DFT results

Ca3GeN (Pm-3m) | r²SCAN | interband part of Im ε(ω) at a photon energy of 3 eV 4.9 | interband part of Im ε(ω) at a photon energy of 5 eV 5.9
CaZn2In2 (I4/mmm) | r²SCAN | interband part of Im ε(ω) at a photon energy of 0.5 eV 19 | interband part of Im ε(ω) at a photon energy of 0.75 eV 19 | interband part of Im ε(ω) at a photon energy of 1 eV 12 | interband part of Im ε(ω) at a photon energy of 1.25 eV 12 | interband part of Im ε(ω) at a photon energy of 1.5 eV 16 | interband part of Im ε(ω) at a photon energy of 2 eV 26
HfPdGe (P-62m) | r²SCAN | interband part of Im ε(ω) at a photon energy of 3 eV 17 | interband part of Im ε(ω) at a photon energy of 5 eV 11
Sc4Ir2CuZn (R-3m) | r²SCAN | interband part of Im ε(ω) at a photon energy of 3 eV 9.8 | interband part of Im ε(ω) at a photon energy of 5 eV 13
Nb3In (P4/mmm) | r²SCAN | interband part of Im ε(ω) at a photon energy of 0.5 eV 54 | interband part of Im ε(ω) at a photon energy of 0.75 eV 49 | interband part of Im ε(ω) at a photon energy of 1 eV 46 | interband part of Im ε(ω) at a photon energy of 1.25 eV 43 | interband part of Im ε(ω) at a photon energy of 1.5 eV 35 | interband part of Im ε(ω) at a photon energy of 2 eV 30
Ba2AgZn3Sn4 (P-4m2) | r²SCAN | interband part of Im ε(ω) at a photon energy of 3 eV 16 | interband part of Im ε(ω) at a photon energy of 5 eV 5.6
Sc3IrZn8 (R3m) | r²SCAN | interband part of Im ε(ω) at a photon energy of 3 eV 15 | interband part of Im ε(ω) at a photon energy of 5 eV 11
HfGa2 (Cmmm) | r²SCAN | interband part of Im ε(ω) at a photon energy of 3 eV 21 | interband part of Im ε(ω) at a photon energy of 5 eV 10
Mg2Rh5ZnP2 (P4/mbm) | r²SCAN | interband part of Im ε(ω) at a photon energy of 0.5 eV 52 | interband part of Im ε(ω) at a photon energy of 0.75 eV 44 | interband part of Im ε(ω) at a photon energy of 1 eV 35 | interband part of Im ε(ω) at a photon energy of 1.25 eV 33 | interband part of Im ε(ω) at a photon energy of 1.5 eV 23 | interband part of Im ε(ω) at a photon energy of 2 eV 15
Ca2Zn5In (Cmcm) | r²SCAN | interband part of Im ε(ω) at a photon energy of 3 eV 9.2 | interband part of Im ε(ω) at a photon energy of 5 eV 4.4
PdZn3Al12 (P4/mmm) | r²SCAN | interband part of Im ε(ω) at a photon energy of 0.5 eV 234 | interband part of Im ε(ω) at a photon energy of 0.75 eV 94 | interband part of Im ε(ω) at a photon energy of 1 eV 50 | interband part of Im ε(ω) at a photon energy of 1.25 eV 30 | interband part of Im ε(ω) at a photon energy of 1.5 eV 23 | interband part of Im ε(ω) at a photon energy of 2 eV 31
CaMg2Pt (Pnma) | r²SCAN | interband part of Im ε(ω) at a photon energy of 3 eV 5.9 | interband part of Im ε(ω) at a photon energy of 5 eV 3.7
ZrAu4 (I4/m) | r²SCAN | interband part of Im ε(ω) at a photon energy of 0.5 eV 27 | interband part of Im ε(ω) at a photon energy of 0.75 eV 23 | interband part of Im ε(ω) at a photon energy of 1 eV 22 | interband part of Im ε(ω) at a photon energy of 1.25 eV 35 | interband part of Im ε(ω) at a photon energy of 1.5 eV 37 | interband part of Im ε(ω) at a photon energy of 2 eV 22
MoFe4Rh (F-43m) | r²SCAN | interband part of Im ε(ω) at a photon energy of 0.5 eV 89 | interband part of Im ε(ω) at a photon energy of 0.75 eV 65 | interband part of Im ε(ω) at a photon energy of 1 eV 54 | interband part of Im ε(ω) at a photon energy of 1.25 eV 43 | interband part of Im ε(ω) at a photon energy of 1.5 eV 39 | interband part of Im ε(ω) at a photon energy of 2 eV 36
Ni7AlSi2 (I4/mmm) | r²SCAN | interband part of Im ε(ω) at a photon energy of 3 eV 10 | interband part of Im ε(ω) at a photon energy of 5 eV 6.8
Ru4Ga3B2 (P4/mmm) | r²SCAN | interband part of Im ε(ω) at a photon energy of 0.5 eV 39 | interband part of Im ε(ω) at a photon energy of 0.75 eV 26 | interband part of Im ε(ω) at a photon energy of 1 eV 22 | interband part of Im ε(ω) at a photon energy of 1.25 eV 25 | interband part of Im ε(ω) at a photon energy of 1.5 eV 23 | interband part of Im ε(ω) at a photon energy of 2 eV 16
GdNiO3 (R-3c) | r²SCAN+U | interband part of Im ε(ω) at a photon energy of 0.5 eV 4.1 | interband part of Im ε(ω) at a photon energy of 0.75 eV 4.6 | interband part of Im ε(ω) at a photon energy of 1 eV 6.4 | interband part of Im ε(ω) at a photon energy of 1.25 eV 7.0 | interband part of Im ε(ω) at a photon energy of 1.5 eV 6.2 | interband part of Im ε(ω) at a photon energy of 2 eV 4.7
Sc5Ni2As (I4/mcm) | r²SCAN | interband part of Im ε(ω) at a photon energy of 3 eV 14 | interband part of Im ε(ω) at a photon energy of 5 eV 7.7
Ti2V4Al3C3 (C2/c) | r²SCAN | interband part of Im ε(ω) at a photon energy of 0.5 eV 54 | interband part of Im ε(ω) at a photon energy of 0.75 eV 35 | interband part of Im ε(ω) at a photon energy of 1 eV 32 | interband part of Im ε(ω) at a photon energy of 1.25 eV 23 | interband part of Im ε(ω) at a photon energy of 1.5 eV 17 | interband part of Im ε(ω) at a photon energy of 2 eV 17
Hf4PtAg (P4/mmm) | r²SCAN | interband part of Im ε(ω) at a photon energy of 3 eV 18 | interband part of Im ε(ω) at a photon energy of 5 eV 8.7
ordered Zr0.5Ti0.5Zn (P4/mmm) | r²SCAN | interband part of Im ε(ω) at a photon energy of 0.5 eV 49 | interband part of Im ε(ω) at a photon energy of 0.75 eV 44 | interband part of Im ε(ω) at a photon energy of 1 eV 34 | interband part of Im ε(ω) at a photon energy of 1.25 eV 29 | interband part of Im ε(ω) at a photon energy of 1.5 eV 32 | interband part of Im ε(ω) at a photon energy of 2 eV 22
Ti2RhPdGa2 (P-6m2) | r²SCAN | interband part of Im ε(ω) at a photon energy of 3 eV 12 | interband part of Im ε(ω) at a photon energy of 5 eV 8.0
FeNiPd6 (P4/mmm) | r²SCAN | interband part of Im ε(ω) at a photon energy of 0.5 eV 59 | interband part of Im ε(ω) at a photon energy of 0.75 eV 62 | interband part of Im ε(ω) at a photon energy of 1 eV 49 | interband part of Im ε(ω) at a photon energy of 1.25 eV 42 | interband part of Im ε(ω) at a photon energy of 1.5 eV 37 | interband part of Im ε(ω) at a photon energy of 2 eV 21
Nb12Sn3Sb (Pmmm) | r²SCAN | interband part of Im ε(ω) at a photon energy of 3 eV 22 | interband part of Im ε(ω) at a photon energy of 5 eV 9.0
SrNi4Sn6 (I-42m) | r²SCAN | interband part of Im ε(ω) at a photon energy of 0.5 eV 103 | interband part of Im ε(ω) at a photon energy of 0.75 eV 42 | interband part of Im ε(ω) at a photon energy of 1 eV 23 | interband part of Im ε(ω) at a photon energy of 1.25 eV 18 | interband part of Im ε(ω) at a photon energy of 1.5 eV 19 | interband part of Im ε(ω) at a photon energy of 2 eV 23
MnCoGa2 (I4/mmm) | r²SCAN | interband part of Im ε(ω) at a photon energy of 3 eV 16 | interband part of Im ε(ω) at a photon energy of 5 eV 10
Y2Ru2In (Immm) | r²SCAN | interband part of Im ε(ω) at a photon energy of 3 eV 14 | interband part of Im ε(ω) at a photon energy of 5 eV 6.1
Pd3Ag2As2 (C2/m) | r²SCAN | interband part of Im ε(ω) at a photon energy of 0.5 eV 68 | interband part of Im ε(ω) at a photon energy of 0.75 eV 48 | interband part of Im ε(ω) at a photon energy of 1 eV 34 | interband part of Im ε(ω) at a photon energy of 1.25 eV 27 | interband part of Im ε(ω) at a photon energy of 1.5 eV 23 | interband part of Im ε(ω) at a photon energy of 2 eV 14
TiPdCuGa (F-43m) | r²SCAN | interband part of Im ε(ω) at a photon energy of 3 eV 17 | interband part of Im ε(ω) at a photon energy of 5 eV 9.8
Cr3B4 (Immm) | r²SCAN | interband part of Im ε(ω) at a photon energy of 0.5 eV 64 | interband part of Im ε(ω) at a photon energy of 0.75 eV 57 | interband part of Im ε(ω) at a photon energy of 1 eV 48 | interband part of Im ε(ω) at a photon energy of 1.25 eV 34 | interband part of Im ε(ω) at a photon energy of 1.5 eV 28 | interband part of Im ε(ω) at a photon energy of 2 eV 24
Ba2CuN2 (I4/mmm) | r²SCAN | interband part of Im ε(ω) at a photon energy of 0.5 eV 7.2 | interband part of Im ε(ω) at a photon energy of 0.75 eV 1.2 | interband part of Im ε(ω) at a photon energy of 1 eV 1.0 | interband part of Im ε(ω) at a photon energy of 1.25 eV 10 | interband part of Im ε(ω) at a photon energy of 1.5 eV 6.6 | interband part of Im ε(ω) at a photon energy of 2 eV 1.9
Zr2PtAuAl2 (P-6m2) | r²SCAN | interband part of Im ε(ω) at a photon energy of 3 eV 12 | interband part of Im ε(ω) at a photon energy of 5 eV 9.9